Calculated properties

HSE run on BaCaGe [No. 62] finished: volume = 33.7 Å³/atom